Computed values

Calculations on Zr substituting for Y in Y2IrNi [Fm-3m] (1 in 16) with DFT (PBEsol) yield a density of states N(E) averaged over approximately E_F ± 0.4 eV of 0.561 states/eV per atom.